Calculated properties

A surface Zr atom (bonded to 6 O, and to N of the adsorbate; 1.6 Å below the adsorbate-free surface's top heavy atom) beside intact adsorbed imidazole on hydroxylated m-ZrO2(-111) at a bridging OH coverage of 4.5 nm⁻² (0.75 nm⁻² coverage) was studied in r²SCAN on r²SCAN+rVV10 geometries, where its ground-state partial charge on Zr from Bader analysis equals 2.65 e and its Bader charge on core-ionised Zr, counting the hole's positive charge equals 2.72 e.